When TiNbO4 [C2/m] is calculated with SevenNet-0 (machine-learned potential), the Hill-averaged shear modulus GH is 35.25 GPa, the Young's modulus E in the Hill approximation is 98.29 GPa, the Poisson's ratio (Hill) is 0.394, the polycrystalline longitudinal sound velocity is 6.874 km/s, the speed of sound (shear waves, polycrystal) is 2.872 km/s and the Debye characteristic temperature from elastic data is 408.6 K.
When tetragonal La2GaTe [P4/mmm] is calculated with N12, the density of states within about 0.2 eV of the Fermi energy is 0.873 states/eV per atom, the ⟨vF⟩ is 3.077 10⁵ m/s and the ΔE relative to Cmcm is 126.5 meV/atom.
When monoclinic Rb2BaZn2S4 [C2/m] is calculated with r²SCAN, the calculated smallest direct gap is 2.456 eV.
We ran optB88-vdW on tetragonal Au2PbSb [P4/mmm] and found that its c44 is -1.67 GPa.